Calculated properties

r2SCAN+rVV10 predicts that wurtzite GaN with 8.33% Mg and 4.17% Ta on the cation sublattice (stress-free, one quasi-random Ga42Mg4Ta2N48 cell) has a Q_Bader(Ta), mean of 2.50 e.